Simulation summary

crystal	symmetry	method	remark	computed band-gap energy [eV]
Ca2NdNbO6	Pc	HSE06	4f levels left out	5.26